We ran DFT (PBEsol) on the Si_Ni^0 defect (next to 12 Ni, 1 Si and 1 Y) in YNi11Si (C2/m) (26-site supercell) (remark: doubtful) and found that its net spin magnetic moment per cell is 0.000 μ_B.
We ran rVV10 on the V_Br^0 defect (site 2 of 2) in TiBr2 (titanium dibromide) (C2/m) (36-site supercell) and found that its net spin magnetic moment per cell is 1 μ_B and its largest local spin magnetic moment μ_spin is 0.866 μ_B.
When the Cu_i^0 defect in TaVO5 (Pmc2_1) (28-site supercell) is calculated with r2SCAN meta-GGA, the net spin magnetic moment per cell is 1 μ_B and the largest local spin magnetic moment μ_spin is 0.464 μ_B.
When the V_C^0 defect (3-fold site) in K3CuC4N4 (R3c) (48-site supercell) is calculated with DFT (PBEsol), the net spin magnetic moment per cell is 2 μ_B and the largest local spin magnetic moment μ_spin is 1.141 μ_B.